cubic BaIr2 (space group P4332, cubic); vdW-DF3-opt1; electronic density of states near the Fermi level (within about 0.4 eV) 0.625 states/eV per atom
rhombohedral Al8Mn5, point defect Li(Al) (next to 7 Al and 5 Mn), sublattice concentration 1/16; DFT (PBEsol) (remark: doubtful); electronic density of states near the Fermi level (within about 0.4 eV) 0.701 states/eV per atom
monoclinic Ca2Cu4Ge4Y (space group C2/m, monoclinic), point defect La(Ca), sublattice concentration 1/6; r2SCAN meta-GGA; electronic density of states near the Fermi level (within about 0.4 eV) 0.372 states/eV per atom
tetragonal NaNi23Pt8 (space group P4/mmm, tetragonal); r2SCAN+rVV10; electronic density of states near the Fermi level (within about 0.4 eV) 1.074 states/eV per atom; spin polarization near E_F -70.53 %; highest spin moment of any atom 0.989 Bohr magnetons
hexagonal Hf2S (space group P63/mmc, hexagonal), point defect Nb(Hf), sublattice concentration 1/16; vdW-DF-C09; electronic density of states near the Fermi level (within about 0.4 eV) 0.537 states/eV per atom
trigonal C6HfNb3Ta2 (space group P3m1, trigonal), point defect P(C) (site 5 of 6), sublattice concentration 1/24; HSE06 hybrid DFT; electronic density of states near the Fermi level (within about 0.4 eV) 0.241 states/eV per atom
SiSnBi (space group Cm); r2SCAN meta-GGA (remark: doubtful); electronic density of states near the Fermi level (within about 0.4 eV) 0.388 states/eV per atom
Nb2MnSi2 (space group P4/mbm); r2SCAN meta-GGA (remark: not the ground state); electronic density of states near the Fermi level (within about 0.4 eV) 0.418 states/eV per atom; spin polarization near E_F 29.54 %; highest spin moment of any atom 3.459 Bohr magnetons